Computed values

r2SCAN meta-GGA gives intermetallic Mo2MnFe3 [P6_3/mmc, no. 194] a permittivity at 633 nm (ε1) of -1.9 and a permittivity at 633 nm (ε2) of 34.
r2SCAN meta-GGA predicts that intermetallic CaTi2Pt2 [I4/mmm, no. 139] has a permittivity at 633 nm (ε1) of 2.5 and a permittivity at 633 nm (ε2) of 15.
r2SCAN meta-GGA predicts that intermetallic TiVRh6 [P4/mmm, no. 123] has a permittivity at 633 nm (ε1) of -8.0 and a permittivity at 633 nm (ε2) of 54.
r2SCAN meta-GGA predicts that intermetallic RuIn2 [P4/mmm, no. 123] has a permittivity at 633 nm (ε1) of 1.0 and a permittivity at 633 nm (ε2) of 5.9.
r2SCAN meta-GGA predicts that intermetallic Sc4Co3Zn [P4/mmm, no. 123] has a permittivity at 633 nm (ε1) of 5.0 and a permittivity at 633 nm (ε2) of 13.
r2SCAN meta-GGA predicts that intermetallic TaPdPt [Ama2, no. 40] has a permittivity at 633 nm (ε1) of 20 and a permittivity at 633 nm (ε2) of 14.
r2SCAN meta-GGA predicts that intermetallic TaV5Mo4 [P4/mmm, no. 123] has a permittivity at 633 nm (ε1) of 0.08 and a permittivity at 633 nm (ε2) of 27.
r2SCAN meta-GGA gives intermetallic Sr2Au3In [Fmmm, no. 69] a permittivity at 633 nm (ε1) of -9.6 and a permittivity at 633 nm (ε2) of 12.
r2SCAN meta-GGA gives intermetallic SrAuZn [P-6m2, no. 187] a permittivity at 633 nm (ε1) of -7.2 and a permittivity at 633 nm (ε2) of 13.
r2SCAN meta-GGA gives intermetallic PdAg3 [Pmmn, no. 59] a permittivity at 633 nm (ε1) of -6.1 and a permittivity at 633 nm (ε2) of 9.4.
r2SCAN meta-GGA predicts that La2Mo2C3 [C2/m] has a permittivity at 633 nm (ε1) of -0.69 and a permittivity at 633 nm (ε2) of 15.
r2SCAN+rVV10 predicts that the strontium silver antimonide SrAg3Sb2 [C2/m, no. 12] has a permittivity at 633 nm (ε1) of 11 and a permittivity at 633 nm (ε2) of 15.